First-principles data

Crystal & Symmetry & Case & Theory & Remark & Specific surface energy [J m-2] \\
\hline
La$_2$Rh$_2$Pd(100) surface & #71 & 4.6 Å thick film & PBEsol & - & 1.24 \\
CaNbO$_3$(11$\bar{2}$0) surface & #161 & 8.3 Å thick film & PBEsol & - & 1.31 \\
BaZnP(100) surface & #12 & 11.4 Å thick film & r2SCAN & - & 0.72 \\
Mg$_2$ZnN$_2$(100) surface & #139 & 9.4 Å thick film & LDA & doubtful: it includes the strain energy of another functional's geometry & 1.76 \\
Pt4In & Imma & (001) surface, 13.9 Å film & HSE06 & doubtful: it includes the strain energy of another functional's geometry & 1.63 \\
RbSnCl$_3$(100) surface & #11 & 16.5 Å thick film & r²SCAN+D3(BJ)-ATM & - & 0.19 \\
Pd2Au4In3 & C2/c & (001) surface, 10.2 Å film & r2SCAN & - & 0.80 \\
Fe3N2 & Pnma & (100) surface, 11.4 Å film & PET-OMat-S (machine-learned potential) & - & 0.82 \\